DFT results

Within r2SCAN, HfZrTi$_{2}$Ge$_{4}$Si$_{4}$ in #21 is found to have a cell volume per atom of 16 Å³ per atom.